Computed values

Formula & Space group & System & Theory & Remark & Result \\
\hline
trigonal Mg$_2$SiO$_4$ & P-3m1, no. 164 & -2.4% uniaxial strain along [1-100] & SevenNet-l3i5 (machine-learned potential) & - & E$_{strain}$ 2.599 meV per atom; uniaxial stress (tension positive) -3.317 GPa \\
chalcopyrite ZnSiSb$_2$ & - & +0.5% biaxial strain in the (100) plane & SevenNet-0+D3(BJ) (machine-learned potential) & - & E$_{strain}$ 0.104 meV per atom; avg. in-plane stress (+ = tension) 0.142 GPa \\
rhombohedral CsIF$_6$ & R-3, no. 148 & +1% biaxial strain in the (10-10) plane & DFT (r2SCAN) & - & E$_{strain}$ 0.344 meV per atom; avg. in-plane stress (+ = tension) 0.286 GPa \\
L10 CoPt & P4/mmm & +1% uniaxial strain along [001] & MEAM (force field) & - & E$_{strain}$ 0.605 meV per atom; uniaxial stress (tension positive) 1.446 GPa \\
monoclinic BaAg$_2$TiF$_8$ & P2/m, no. 10 & -1.5% biaxial strain in the (100) plane & DFT (r2SCAN) & - & E$_{strain}$ 2.050 meV per atom; avg. in-plane stress (+ = tension) -1.418 GPa \\
InGaAl2Sb2As2 & Cm & +1.2% uniaxial strain along [010] & DFT (r2SCAN) & - & E$_{strain}$ 1.068 meV per atom; uniaxial stress (tension positive) 1.035 GPa \\
orthorhombic In$_2$TeS & Pmn2$_1$, no. 31 & +2% uniaxial strain along [001], other dimensions held & DFT (PBEsol) & doubtful: it relaxed to a cell whose proportions differ from the given one's by over 8% & E$_{strain}$ 3.583 meV per atom; uniaxial stress (tension positive) 2.000 GPa \\
tetragonal Al$_2$BP$_3$ & I-4m2, no. 119 & +6.75% shear strain between [110] and [001] & DFT (PBEsol) & - & E$_{strain}$ 16.78 meV per atom; stress in shear 4.636 GPa \\